Calculated properties

Within LDA, Al₂As₃In₂P (space group Pm) is found to have an electron band mass of 0.07 m₀.
Within r2SCAN+rVV10, Ga2YBN4 (space group P3m1) is found to have an electron band mass of 0.52 m₀.
Within PBEsol, FGe₂N (space group Aem2) is found to have an electron band mass of 0.28 m₀.
Ga₂InO₆Sc (space group R3) ((0001) plane strained biaxially by -0.75%) was studied in LDA, where its electron band mass equals 0.30 m₀.
When SiO2 (amorphous) is measured, the electron mass is 0.5 m_e (film, tunnelling effective mass, thermally grown thin oxide, Fowler-Nordheim tunnelling). Within PBEsol, SiO2 (space group Pna21) (+1.2% uniaxial strain along [001]) is found to have an electron band mass of 0.54 m₀.
Within PBE+D3(BJ), Mg2Cd2ZnHgTe6 (space group C2) (-1% biaxial strain in the (100) plane) is found to have an electron band mass of 0.07 m₀.
Within PBE, BiGa₂InO₆ (space group R-3) (R-3-ordered, unlike-pair fraction 100%) is found to have an electron band mass of 0.74 m₀.
KO₆Sn₂Y (space group Amm2) was studied in LDA, where its electron band mass equals 0.23 m₀.
AlN₂Sc (space group R-3m) ((10-10) plane strained biaxially by -1%) was studied in rev-vdW-DF2 (remark: doubtful), where its electron band mass equals 0.36 m₀.
AlN₅Y₄ (space group R-3m) was studied in PBEsol (remark: doubtful: the gap is so narrow that the bands may be inverted), where its electron band mass equals 0.20 m₀.
In the lab, unstrained SiC (alpha, wurtzite, P63mc) shows an electron mass of 0.6 m_e (300 K). 21R-silicon carbide ((0001) plane strained biaxially by +2%) was studied in PBEsol, where its electron band mass equals 0.41 m₀.
Within SCAN, polar orthorhombic hafnium oxide (space group Pca2₁) (+1.6% strain along [010], no Poisson relaxation) is found to have an electron band mass of 1.84 m₀.